{"formula": "Sn5Se6", "sg": "R-3m", "xc": "vdW-DF-cx", "density of states within about 0.4 eV of the Fermi energy [states/eV per atom]": 0.436}
{"formula": "Sb3Ga3N5As", "sg": "P3m1, trigonal", "case": "P = 1 GPa", "xc": "DFT (LDA)", "density of states within about 0.4 eV of the Fermi energy [states/eV per atom]": 0.221}